Computed values

At the r²SCAN level, V5O8(PO4)3 (P4/n) shows a shear modulus of 40 GPa and a Young's modulus of 91 GPa.
According to r2SCAN+rVV10, Hf15Ti4C16As4 (R-3m) has a density of 10.70 g/cm³, a cohesive energy of 7.61 eV/atom and a states at Fermi level of 0.269 per eV per atom.
According to r²SCAN, Mg2Zn3Sb4O15 (P3c1) has a shear modulus of 91 GPa and a Young's modulus of 235 GPa.
According to r²SCAN, MgSiO3 (P-1) has a net magnetic moment of 0.00 μB/atom.
According to r²SCAN, a (010) slab of Ca3Zn2Ge3 (calcium zinc germanide) (Cmcm) has an adsorption energy of whole NH3 in r2SCAN of -0.84 eV.
According to r²SCAN, the (1-10) surface of Zr2Fe3Ni (P1) has a surface energy of 2.32 J/m2.
According to r²SCAN, ScAlTe (scandium aluminum telluride) (P4/nmm) has a formation energy of -0.71 eV/atom.
According to HSEsol, Zn7Be24GeTe32 (P-43m) has a volume of 23.6 Å³/atom.
At the r²SCAN level, Sc2HfAl2C4 (scandium hafnium aluminum carbide) (R-3m) shows a calculated band gap of 0.00 eV.
At the HSE level, TeO3 (tellurium trioxide) (R-3c) shows a net magnetic moment of 0.00 μB/atom.
At the r²SCAN level, Zr3Ta8C7 (zirconium tantalum carbide) (R-3m) (treated as non-magnetic) shows a formation energy of -0.68 eV/atom.
At the r²SCAN level, SrVSi2O6 (C2/c) shows a largest atomic moment of 2.23 μB, a magnetisation of 0.00 T and a lead of parallel spins over the best other order of -49 meV per magnetic atom.